Simulation summary

a-InGaZnO4, In atom (bonded to 6 O at 2.05 to 2.34 Å), quenched structure 5, no defects; r2SCAN (remark: such values missed their lab check, which had only other elements; a learned potential made the glass; the sign means little, as η is near 1); indium-115 quadrupolar coupling C_Q: -268 MHz; ηQ: 0.99